formula	symmetry	case	theory	remark	result
zinc-blende GaAs	F-43m	F on As's site, charge 0, atom: Ga with 1 F at 2.02 Å and 3 As at 2.41 to 2.49 Å, 2.0 Å from the defect	HSE06 ΔSCF on r2SCAN geometries	such values missed their lab check, which had only other elements; one k-point can split like atoms by about 0.3 eV	Ga 2p core-level shift relative to the perfect crystal 0.56 eV
amorphous InGaZnO4 of low density (5.24 g/cm³)	-	Ga atom (with a share of the trapped electrons; neighbours O at 1.84, 2.00 and 2.08 Å; nearest metal Zn at 2.75 Å; 1.44 Å from the defect) at an O vacancy (charge 0; the missing O was bonded to 1 Ga and 2 Zn; nearest metals Ga at 1.4 Å, Zn at 1.6 Å, Zn at 2.4 Å, Zn at 3.2 Å and In at 3.5 Å)	r2SCAN ΔSCF	not checked against measurements; a learned potential made the glass	Ga 2p chemical shift in binding energy, referenced to the average of all Ga sites in the defect-free film -0.19 eV
non-crystalline In–Ga–Zn oxide with [In]:[Ga]:[Zn] = 2:3:1	-	Ga atom (neighbours O at 1.80, 1.85, 1.89 and 1.89 Å; nearest metal Ga at 2.91 Å; 2.92 Å from the defect) at interstitial H (charge +1; as a hydroxyl; nearest metals Ga at 2.6 Å, Zn at 2.6 Å, Ga at 2.6 Å, Ga at 2.9 Å and Ga at 3.3 Å)	LAK ΔSCF on r2SCAN geometries	not checked against measurements; a learned potential made the glass; without the cell's charged background, about 0.2 eV higher per unit of positive charge	Ga 2p chemical shift in binding energy, referenced to the average of all Ga sites in the defect-free film 0.55 eV
non-crystalline In–Ga–Zn oxide with [In]:[Ga]:[Zn] = 1:1:2	-	Ga atom (neighbours O at 1.93, 1.95, 1.98, 1.98 and 1.99 Å; nearest metal Zn at 2.81 Å), defect-free, quenched sample 6	LAK ΔSCF on r2SCAN geometries	not checked against measurements; a learned potential made the glass	Ga 2p chemical shift in binding energy, referenced to the average of all Ga sites in the defect-free film 0.10 eV
amorphous Ga2O3	-	Ga atom (neighbours O at 1.85, 1.89, 1.91 and 2.28 Å; H at 1.59 Å; nearest metal Ga at 2.91 Å; 1.59 Å from the defect) at an O vacancy holding one H (charge +1; as H on metal; the missing O was bonded to 3 Ga; nearest metals Ga at 1.8 Å, Ga at 2.0 Å, Ga at 2.3 Å, Ga at 3.1 Å and Ga at 3.2 Å)	LAK ΔSCF on r2SCAN geometries	not checked against measurements; a learned potential made the glass; without the cell's charged background, about 0.2 eV higher per unit of positive charge	Ga 2p chemical shift in binding energy, referenced to the average of all Ga sites in the defect-free film -0.30 eV
commensurately strained Al₀.₂₅Ga₀.₇₅N on (0001) GaN	-	Ga atom (bonded to 1 H at 1.83 Å and 4 N at 1.97 to 2.03 Å; bonded to the added H; 6.1 Å into the GaN from the interface at the Ga face (0001) of GaN) at interstitial H (charge -1; 5.5 Å into the GaN from the interface at the Ga face (0001) of GaN) in a stack	r2SCAN ΔSCF on HSE06 geometries	atoms' shifts narrowly missed their lab check; one small model of the interface; the alloy is an ordered stand-in	Ga 2p BE shift vs. the same atom without the defect -0.69 eV
amorphous Al₂O₃ film on amorphous InGaZnO₄	-	Ga atom (bonded to 3 O at 1.76 to 1.91 Å and 1 N at 2.05 Å; bonded to the added N; 4.1 Å into the amorphous InGaZnO4 from the interface) at an O vacancy with added N (charge +3; spin moment 2 μB; 2.7 Å into the amorphous InGaZnO4 from the interface) in a stack	HSE06 ΔSCF	atoms' shifts narrowly missed their lab check; one small model of the interface; the mean of any spin-split line; includes a wider rearrangement of the stack; atoms move off their sites	Ga 2p BE shift vs. the same atom without the defect 0.71 eV
amorphous In-Ga mixed oxide with a molar In-to-Ga ratio of 1:1	-	Ga atom (with a share of the trapped electrons; neighbours O at 1.88, 1.90 and 1.96 Å; nearest metal Ga at 2.43 Å; 3.1 Å from the defect) at interstitial H (charge -1; as a hydroxyl; nearest metals Ga at 2.4 Å, In at 2.6 Å, Ga at 2.9 Å, Ga at 3.0 Å and Ga at 3.1 Å)	r2SCAN ΔSCF	not checked against measurements; a learned potential made the glass; metals trap two of the electrons, and in HSE06 such forms are almost never as stable as charge +1; includes a lasting rearrangement of the glass; without the cell's charged background, about 0.2 eV higher per unit of positive charge	Ga 2p chemical shift in binding energy, referenced to the average of all Ga sites in the defect-free film -0.40 eV
non-crystalline In–Ga–Zn oxide with [In]:[Ga]:[Zn] = 1:3:6	-	Ga atom (neighbours O at 1.82, 1.84 and 1.86 Å; H at 1.67 Å; nearest metal Zn at 2.96 Å; 1.67 Å from the defect) at an O vacancy holding one H (charge -1; as H on metal; the missing O was bonded to 1 In, 1 Ga and 2 Zn; nearest metals Ga at 1.9 Å, Zn at 2.0 Å, Zn at 2.3 Å, In at 2.9 Å and Zn at 3.5 Å)	r2SCAN ΔSCF	not checked against measurements; a learned potential made the glass; it may ionize in a larger cell; metals trap two of the electrons, and in HSE06 such forms are almost never as stable as charge +1; without the cell's charged background, about 0.2 eV higher per unit of positive charge	Ga 2p chemical shift in binding energy, referenced to the average of all Ga sites in the defect-free film 0.32 eV
amorphous Ga-Zn mixed oxide with a molar Ga-to-Zn ratio of 5:1	-	Ga atom (neighbours O at 1.84, 1.86, 1.99, 2.01 and 2.11 Å; nearest metal Ga at 2.83 Å; 3.4 Å from the defect) at interstitial H (charge +1; as a hydroxyl; nearest metals Ga at 2.4 Å, Ga at 2.6 Å, Ga at 2.6 Å, Ga at 2.8 Å and Ga at 3.4 Å)	HSE06 ΔSCF on r2SCAN geometries	not checked against measurements; a learned potential made the glass; includes a lasting rearrangement of the glass; without the cell's charged background, about 0.2 eV higher per unit of positive charge	Ga 2p chemical shift in binding energy, referenced to the average of all Ga sites in the defect-free film 0.00 eV
amorphous Ga-Zn mixed oxide with a molar Ga-to-Zn ratio of 1:1	-	metal atom (of those within 4 Å) whose 1s level changes most at interstitial H (charge +1)	HSE06 ΔSCF on r2SCAN geometries	not checked against measurements; a learned potential made the glass; without the cell's charged background, about 0.2 eV higher per unit of positive charge; some sites include a lasting rearrangement of the glass	average Ga 2p binding energy shift for 5 sites occupied by Ga, with respect to the Ga average in the defect-free film 0.42 eV; minimum Ga 2p core-level binding-energy shift over 5 Ga sites (relative to the Ga mean in the defect-free film) 0.14 eV; XPS binding-energy shift of Ga 2p from the gallium average in the defect-free film (highest value among 5 sites where the probed atom is Ga) 0.77 eV
amorphous In-Ga-Zn oxide (In:Ga:Zn = 3:1:2)	-	Ga atom (neighbours O at 1.82, 1.83, 1.86 and 1.90 Å; nearest metal Ga at 3.13 Å), defect-free, quenched sample 3	LAK ΔSCF on r2SCAN geometries	not checked against measurements; a learned potential made the glass	Ga 2p chemical shift in binding energy, referenced to the average of all Ga sites in the defect-free film 0.15 eV